DFT results

Crystal & Space group & Functional & Net moment [μB/atom] \\
\hline
B$_2$Cu$_2$S$_3$Se & C2 & r2SCAN+rVV10 & 0.00 \\